Relaxed structures from a DFT study of Ge on Ga's site at the perfect basal screw dislocation in GaN (P63mc)

They can include metastable forms and reference structures, such as a clean host or a free molecule. Learned potentials proposed many of the starting structures, and made any amorphous part.

The defect in the dipole's cell (Ga287GeN288, net moment 1 μB), relaxed in r2SCAN:
576
Lattice="16.6421 -15.5336 1.5917 16.5744 15.5336 -1.592 0 0 12.7345" pbc="T T T"
N 23.268 7.452 -0.726
Ga 10.376 8.06 -0.578
N 21.416 4.911 -0.478
Ga 21.433 8.106 -0.549
N 21.439 10.054 -0.504
Ga 12.219 5.49 -0.411
Ga 17.728 5.521 -0.367
N 12.218 7.434 -0.447
N 17.738 7.466 -0.426
Ga 15.896 8.097 -0.394
N 15.908 10.043 -0.37
Ga 12.225 10.658 -0.425
Ga 17.742 10.69 -0.385
N 15.898 4.866 -0.335
N 17.748 12.638 -0.297
N 12.2 2.256 -0.203
N 17.713 2.279 -0.225
Ga 15.877 2.918 -0.194
Ga 15.909 13.271 -0.246
Ga 17.737 0.331 0.007
N 15.918 -0.319 0.078
Ga 12.232 0.313 0.155
N 3.867 2.282 0.233
Ga 15.926 -2.271 0.267
Ga 29.756 2.914 0.252
N 12.242 -2.922 0.37
Ga 21.497 -2.275 0.402
N 10.426 -0.326 0.364
N 26.023 2.243 0.419
Ga 10.411 -2.269 0.52
N 10.402 -5.499 0.642
Ga 7.608 2.905 0.58
N 7.612 4.851 0.639
Ga 26.053 5.488 0.621
Ga 23.318 -4.859 0.747
N 23.298 -2.915 0.809
Ga 24.204 8.092 0.849
Ga 6.703 -4.84 0.923
Ga 24.226 2.9 0.881
N 24.209 4.851 0.895
N 27.037 -5.535 1.027
N 6.693 -2.888 0.96
Ga 9.443 5.48 0.988
N 9.436 7.427 0.997
Ga 20.484 5.543 1.12
N 20.497 7.482 1.056
Ga 20.507 10.69 1.108
Ga 4.859 -2.263 1.182
Ga 27.055 -2.287 1.217
N 9.392 2.244 1.242
N 20.453 2.298 1.242
N 13.143 4.852 1.2
N 18.653 4.885 1.226
Ga 14.974 5.504 1.247
N 14.98 7.451 1.197
Ga 13.137 8.081 1.153
Ga 18.656 8.11 1.16
N 13.151 10.025 1.169
N 18.667 10.055 1.195
Ga 14.982 10.678 1.227
N 28.89 -2.933 1.294
Ga 6.646 0.356 1.331
Ga 18.619 2.938 1.345
N 14.995 12.625 1.331
Ga 18.666 13.276 1.303
N 4.844 -0.314 1.411
N 14.959 2.267 1.413
Ga 13.125 2.907 1.378
N 27.133 -0.351 1.488
N 32.566 -0.314 1.527
Ga 1.169 0.337 1.522
Ga 28.909 0.314 1.546
Ga 20.449 0.36 1.544
N 18.654 -0.313 1.621
Ga 14.983 0.319 1.655
N 15.019 -13.255 1.77
Ga 18.686 -12.604 1.781
N 13.166 -0.328 1.757
N 28.828 2.269 1.838
N 18.7 -10.654 1.933
Ga 15.015 -10.029 1.941
N 15.003 -2.912 1.875
Ga 13.166 -2.276 1.933
Ga 18.691 -2.268 1.869
Ga 9.443 0.316 1.949
Ga 4.798 2.934 1.864
N 13.179 -10.67 2.007
Ga 20.537 -10.014 2.021
N 15.008 -8.078 1.998
Ga 18.697 -7.434 2.018
N 18.7 -5.482 1.993
Ga 15.006 -4.862 1.981
N 20.529 -2.888 1.991
N 6.592 2.245 2.046
Ga 26.986 2.888 2.003
N 20.535 -8.067 2.116
Ga 13.166 -7.452 2.063
N 13.17 -5.502 2.065
Ga 20.542 -4.848 2.077
N 9.463 -8.091 2.226
Ga 9.473 -4.855 2.245
N 9.463 -2.905 2.153
N 26.987 4.846 2.181
Ga 6.665 5.493 2.223
Ga 24.243 -7.453 2.353
N 24.256 -5.503 2.356
Ga 24.303 -2.291 2.44
N 24.516 -0.431 2.442
N 7.635 -5.488 2.491
Ga 7.642 -2.252 2.542
N 23.176 2.328 2.534
Ga 23.271 5.501 2.502
N 23.267 7.453 2.457
Ga 26.107 -4.891 2.608
N 10.386 4.843 2.616
Ga 10.374 8.065 2.605
Ga 21.432 8.107 2.634
N 21.412 4.912 2.706
N 12.216 7.436 2.737
N 21.439 10.055 2.68
N 26.122 -2.965 2.758
N 3.928 -2.894 2.774
N 7.692 -0.311 2.763
Ga 10.373 2.902 2.833
Ga 21.362 2.981 2.796
N 15.895 4.867 2.848
Ga 12.218 5.491 2.772
Ga 17.725 5.522 2.816
N 17.737 7.467 2.758
Ga 15.895 8.097 2.789
N 15.906 10.044 2.814
Ga 12.222 10.661 2.758
Ga 17.741 10.691 2.799
Ga 29.798 -2.273 2.912
N 17.745 12.638 2.887
Ga 15.906 13.272 2.938
Ga 23.078 0.466 2.954
N 12.2 2.256 2.98
N 17.705 2.28 2.958
Ga 15.872 2.919 2.989
N 2.092 -0.309 3.087
N 29.833 -0.326 3.117
Ga 3.911 0.348 3.054
Ga 26.116 0.276 3.121
Ga 31.641 0.328 3.139
N 21.38 -0.308 3.185
Ga 17.712 0.332 3.189
N 15.9 -0.321 3.26
Ga 12.233 0.313 3.337
N 17.77 -13.25 3.354
Ga 15.937 -12.612 3.373
Ga 15.921 -2.272 3.45
N 3.868 2.283 3.417
Ga 29.752 2.913 3.434
N 15.94 -10.662 3.522
Ga 17.776 -10.02 3.53
N 17.76 -2.903 3.468
N 10.427 -0.326 3.547
N 21.465 -10.65 3.615
Ga 12.248 -10.04 3.619
N 17.772 -8.07 3.603
Ga 15.931 -7.443 3.589
N 15.932 -5.492 3.577
Ga 17.77 -4.855 3.571
N 12.243 -2.922 3.553
Ga 21.486 -2.276 3.588
N 26.014 2.245 3.598
N 12.237 -8.086 3.662
Ga 21.47 -7.438 3.722
N 21.474 -5.487 3.691
Ga 12.243 -4.869 3.661
Ga 10.412 -2.269 3.702
Ga 10.398 -7.451 3.803
N 10.403 -5.498 3.825
Ga 7.609 2.906 3.763
N 7.612 4.853 3.822
Ga 26.051 5.491 3.802
N 23.304 -8.09 3.92
Ga 23.317 -4.848 3.927
N 23.294 -2.901 3.987
Ga 24.204 8.095 4.031
Ga 6.703 -4.84 4.106
N 6.693 -2.887 4.144
Ga 24.214 2.905 4.062
N 24.208 4.858 4.077
N 27.032 -5.529 4.211
Ga 9.443 5.483 4.171
N 9.434 7.431 4.18
N 20.495 7.484 4.239
Ga 20.48 5.545 4.302
Ga 13.136 8.083 4.336
Ga 18.655 8.111 4.343
Ga 20.506 10.691 4.291
Ga 4.859 -2.263 4.365
Ga 27.045 -2.284 4.395
N 9.393 2.244 4.426
N 20.44 2.298 4.423
N 13.143 4.853 4.384
N 18.649 4.886 4.409
Ga 14.973 5.505 4.431
N 14.978 7.452 4.381
N 13.148 10.028 4.352
N 18.667 10.056 4.378
Ga 14.98 10.68 4.41
N 28.882 -2.93 4.476
Ga 6.647 0.356 4.514
Ga 18.612 2.94 4.527
N 14.989 12.627 4.514
Ga 18.666 13.277 4.486
N 4.845 -0.314 4.594
N 14.959 2.268 4.598
Ga 13.125 2.908 4.562
N 27.11 -0.345 4.656
N 32.559 -0.313 4.713
Ga 1.164 0.337 4.707
Ga 28.893 0.315 4.724
Ga 20.412 0.356 4.715
N 18.618 -0.316 4.797
Ga 14.978 0.319 4.84
N 13.162 -0.328 4.942
N 15.017 -13.255 4.953
Ga 18.687 -12.603 4.967
Ga 18.683 -2.269 5.05
N 28.822 2.269 5.019
Ga 4.799 2.934 5.047
N 18.7 -10.653 5.117
Ga 15.015 -10.029 5.125
N 15.002 -2.913 5.06
Ga 13.165 -2.276 5.117
Ga 9.444 0.316 5.132
N 13.179 -10.67 5.191
Ga 20.537 -10.012 5.206
N 15.008 -8.078 5.182
Ga 13.166 -7.451 5.246
Ga 18.695 -7.436 5.202
N 13.169 -5.501 5.249
N 18.695 -5.487 5.176
Ga 15.006 -4.863 5.165
N 20.517 -2.906 5.17
N 6.593 2.245 5.23
Ga 26.982 2.893 5.177
N 20.536 -8.064 5.301
Ga 20.537 -4.856 5.258
N 9.464 -2.904 5.336
N 9.463 -8.088 5.409
Ga 9.473 -4.853 5.428
N 26.985 4.849 5.362
Ga 6.665 5.494 5.405
Ga 24.241 -7.445 5.537
N 24.251 -5.492 5.541
Ga 24.295 -2.268 5.619
N 24.471 -0.402 5.618
N 23.266 7.461 5.639
N 7.635 -5.486 5.674
Ga 7.643 -2.252 5.725
N 23.169 2.334 5.708
Ga 23.265 5.513 5.679
Ga 26.102 -4.882 5.791
N 10.386 4.844 5.799
Ga 10.373 8.067 5.788
Ga 21.43 8.11 5.818
N 26.112 -2.953 5.941
N 7.693 -0.311 5.946
N 21.41 4.916 5.887
N 12.215 7.437 5.92
N 17.737 7.468 5.942
N 21.438 10.057 5.864
Ga 12.22 10.665 5.942
N 3.928 -2.893 5.957
Ga 10.373 2.902 6.016
Ga 21.362 2.983 5.968
N 15.896 4.867 6.032
Ga 12.218 5.492 5.956
Ga 17.725 5.523 6
Ga 15.895 8.098 5.973
N 15.907 10.044 5.996
Ga 17.741 10.691 5.982
Ga 29.791 -2.271 6.094
N 17.707 2.28 6.146
N 17.745 12.639 6.07
Ga 15.907 13.272 6.119
Ga 3.911 0.348 6.237
N 12.2 2.257 6.165
Ga 15.872 2.92 6.174
N 2.092 -0.309 6.269
N 21.289 -0.339 6.317
N 29.812 -0.323 6.301
Ga 26.096 0.285 6.274
Ga 31.628 0.327 6.323
Ga 23.031 0.466 6.267
N 15.895 -0.322 6.448
Ga 17.705 0.331 6.374
N 17.768 -13.25 6.538
Ga 12.233 0.313 6.523
Ga 15.934 -12.613 6.557
Ga 15.919 -2.272 6.635
N 3.867 2.283 6.6
Ga 29.747 2.911 6.617
N 15.939 -10.662 6.706
Ga 17.775 -10.019 6.714
N 12.243 -2.921 6.737
N 17.76 -2.903 6.655
N 10.427 -0.326 6.731
N 21.465 -10.65 6.798
Ga 12.248 -10.039 6.802
N 12.237 -8.086 6.846
N 17.771 -8.069 6.788
Ga 15.93 -7.443 6.774
N 15.931 -5.492 6.761
Ga 12.243 -4.868 6.845
Ga 17.769 -4.855 6.755
Ga 21.464 -2.276 6.76
N 26.008 2.253 6.777
Ga 21.47 -7.431 6.908
N 21.475 -5.476 6.879
Ga 10.412 -2.269 6.887
Ga 7.609 2.906 6.946
Ga 10.399 -7.447 6.985
N 10.403 -5.496 7.008
N 7.612 4.853 7.005
Ga 26.057 5.501 6.983
N 23.303 -8.088 7.102
Ga 23.317 -4.835 7.115
N 23.296 -2.871 7.186
Ga 24.223 2.95 7.197
Ga 24.203 8.095 7.216
Ga 6.703 -4.84 7.29
N 6.693 -2.887 7.327
N 24.209 4.882 7.256
N 27.031 -5.526 7.391
Ga 9.443 5.482 7.354
N 9.435 7.43 7.362
N 20.497 7.483 7.424
Ga 4.859 -2.263 7.549
Ga 20.484 5.545 7.486
Ga 13.137 8.083 7.519
Ga 18.656 8.111 7.528
N 13.15 10.028 7.532
Ga 20.506 10.691 7.475
Ga 27.035 -2.276 7.579
N 9.392 2.244 7.609
N 20.452 2.298 7.611
N 13.143 4.853 7.567
N 18.653 4.887 7.593
Ga 14.974 5.506 7.615
N 14.979 7.452 7.564
N 18.667 10.056 7.561
Ga 14.982 10.68 7.593
N 28.873 -2.922 7.661
Ga 6.647 0.356 7.697
Ga 13.125 2.908 7.746
Ga 18.617 2.941 7.711
N 14.992 12.627 7.696
Ga 18.666 13.277 7.669
N 4.845 -0.314 7.777
N 27.058 -0.331 7.849
N 14.96 2.268 7.784
N 32.56 -0.313 7.889
Ga 1.164 0.337 7.887
Ga 28.868 0.313 7.91
Ga 20.391 0.352 7.877
N 18.614 -0.318 7.993
Ga 14.98 0.32 8.03
N 15.011 -13.256 8.136
Ga 18.686 -12.604 8.149
N 13.164 -0.327 8.129
N 15.003 -2.912 8.247
Ga 18.679 -2.271 8.24
N 28.815 2.268 8.203
Ga 4.798 2.934 8.23
N 18.7 -10.653 8.301
Ga 15.013 -10.03 8.309
Ga 15.006 -4.862 8.35
Ga 13.165 -2.276 8.302
Ga 9.444 0.316 8.316
N 13.176 -10.671 8.374
Ga 20.536 -10.013 8.388
N 15.007 -8.079 8.367
Ga 13.165 -7.451 8.43
Ga 18.696 -7.433 8.386
N 13.169 -5.501 8.433
N 18.698 -5.481 8.361
Ga 20.539 -4.845 8.449
N 20.523 -2.882 8.369
N 6.593 2.246 8.413
Ga 26.977 2.896 8.361
N 20.535 -8.065 8.482
N 9.463 -2.905 8.521
N 26.983 4.85 8.545
N 9.465 -8.082 8.592
Ga 9.473 -4.854 8.613
Ga 6.665 5.493 8.588
Ga 24.242 -7.449 8.718
N 24.254 -5.495 8.721
Ge 23.063 0.485 8.793
N 23.268 7.456 8.826
N 7.634 -5.486 8.858
Ga 7.643 -2.252 8.909
Ga 24.299 -2.321 8.851
N 23.204 2.359 8.913
Ga 23.274 5.506 8.873
Ga 26.107 -4.889 8.977
N 10.387 4.843 8.982
Ga 10.375 8.062 8.971
Ga 21.433 8.109 9.002
N 21.438 10.056 9.047
N 26.12 -2.956 9.129
N 3.928 -2.893 9.14
N 7.692 -0.311 9.13
N 21.417 4.91 9.072
Ga 12.219 5.491 9.139
N 12.217 7.436 9.103
N 17.738 7.467 9.126
Ga 12.226 10.66 9.125
N 24.471 -0.462 9.213
Ga 10.373 2.901 9.199
Ga 21.358 2.984 9.165
N 15.897 4.867 9.216
Ga 17.727 5.522 9.184
Ga 15.896 8.097 9.156
N 15.907 10.043 9.179
Ga 17.742 10.691 9.165
Ga 29.795 -2.27 9.277
N 12.2 2.257 9.349
N 17.711 2.282 9.33
N 17.746 12.638 9.253
Ga 15.908 13.272 9.302
Ga 3.91 0.348 9.42
Ga 15.875 2.92 9.358
N 2.091 -0.309 9.45
N 21.447 -0.264 9.493
N 29.82 -0.322 9.471
Ga 26.153 0.305 9.544
Ga 31.634 0.328 9.499
N 15.905 -0.319 9.637
Ga 17.717 0.336 9.571
N 17.767 -13.25 9.72
Ga 15.933 -12.612 9.739
Ga 12.233 0.313 9.708
N 17.76 -2.9 9.843
Ga 15.92 -2.271 9.821
N 3.867 2.282 9.783
Ga 29.748 2.912 9.798
N 15.939 -10.662 9.888
Ga 17.775 -10.019 9.897
N 15.932 -5.492 9.945
Ga 17.77 -4.853 9.941
N 12.243 -2.921 9.922
Ga 21.506 -2.268 9.948
N 10.427 -0.326 9.916
N 21.465 -10.65 9.981
Ga 12.247 -10.039 9.986
N 12.236 -8.086 10.03
N 17.772 -8.068 9.971
Ga 15.93 -7.442 9.957
Ga 12.243 -4.868 10.03
N 26.027 2.254 9.973
Ga 21.466 -7.44 10.091
N 21.469 -5.49 10.061
Ga 10.412 -2.269 10.071
Ga 7.608 2.905 10.13
Ga 10.398 -7.448 10.172
N 10.403 -5.497 10.193
N 7.612 4.852 10.189
Ga 26.053 5.488 10.171
N 23.303 -8.089 10.284
Ga 23.313 -4.87 10.304
N 23.29 -2.93 10.377
Ga 24.232 2.894 10.446
N 24.211 4.85 10.445
Ga 24.204 8.094 10.401
Ga 6.703 -4.84 10.474
N 6.693 -2.887 10.511
Ga 9.444 5.48 10.538
N 9.438 7.426 10.547
N 27.036 -5.532 10.573
N 20.498 7.482 10.607
Ga 4.859 -2.263 10.733
Ga 20.486 5.544 10.672
N 14.98 7.451 10.748
Ga 13.138 8.08 10.703
Ga 18.657 8.11 10.711
N 13.152 10.025 10.718
N 18.668 10.055 10.745
Ga 20.507 10.691 10.659
N 28.89 -2.931 10.844
Ga 27.056 -2.281 10.775
N 9.392 2.244 10.793
N 20.458 2.303 10.794
N 13.144 4.852 10.75
N 18.655 4.885 10.777
Ga 14.975 5.504 10.799
Ga 14.984 10.678 10.777
Ga 6.647 0.356 10.881
Ga 13.126 2.908 10.93
Ga 18.621 2.939 10.897
N 14.998 12.624 10.881
Ga 18.666 13.276 10.853
N 4.844 -0.314 10.961
N 27.143 -0.347 11.047
N 14.96 2.268 10.966
N 32.561 -0.313 11.071
Ga 1.165 0.337 11.07
Ga 28.917 0.315 11.101
Ga 20.476 0.368 11.077
N 18.676 -0.309 11.163
Ga 14.982 0.321 11.213
N 15.012 -13.255 11.318
Ga 18.686 -12.604 11.332
N 13.166 -0.327 11.312
N 15.003 -2.912 11.43
Ga 18.695 -2.265 11.418
N 28.831 2.27 11.39
Ga 4.798 2.933 11.414
N 18.699 -10.654 11.484
Ga 15.013 -10.029 11.492
N 15.007 -8.078 11.55
N 18.701 -5.48 11.544
Ga 15.006 -4.862 11.534
N 20.534 -2.879 11.539
Ga 13.165 -2.276 11.486
Ga 9.443 0.316 11.5
N 13.177 -10.671 11.557
Ga 20.536 -10.015 11.572
Ga 13.165 -7.451 11.614
Ga 18.698 -7.432 11.569
N 13.169 -5.501 11.617
Ga 20.543 -4.844 11.628
N 6.593 2.245 11.597
Ga 26.992 2.891 11.559
N 20.535 -8.068 11.668
N 9.463 -2.905 11.704
N 26.987 4.846 11.732
N 9.463 -8.09 11.776
Ga 9.473 -4.854 11.797
Ga 6.664 5.491 11.773
Ga 24.244 -7.457 11.905
N 24.259 -5.509 11.909
N 7.635 -5.487 12.042
Ga 24.314 -2.309 12.006
Ga 7.642 -2.252 12.093
N 24.553 -0.464 12.065
N 23.188 2.331 12.082
Ga 23.274 5.5 12.054
Ga 26.111 -4.898 12.161
N 10.387 4.842 12.167
N 26.134 -2.975 12.312
N 3.928 -2.894 12.324
N 7.692 -0.311 12.314
Ga 21.37 2.982 12.349
Ga 23.094 0.463 12.409
Ga 10.373 2.901 12.383
Ga 29.802 -2.274 12.463
N 2.091 -0.309 12.635
Ga 3.91 0.348 12.604
N 21.401 -0.303 12.726
N 29.841 -0.327 12.668
Ga 26.139 0.273 12.701
Ga 31.647 0.328 12.689
N 17.768 -13.251 12.904
Ga 15.934 -12.612 12.922
N 17.766 -2.898 13.02
N 15.939 -10.662 13.072
Ga 17.775 -10.019 13.08
Ga 15.931 -7.442 13.14
N 15.934 -5.491 13.128
Ga 17.772 -4.851 13.123
N 21.464 -10.652 13.165
Ga 12.249 -10.039 13.17
N 12.237 -8.087 13.213
N 17.773 -8.069 13.154
N 21.473 -5.485 13.242
Ga 12.242 -4.869 13.213
Ga 21.468 -7.438 13.274
Ga 10.398 -7.451 13.355
N 23.303 -8.092 13.47
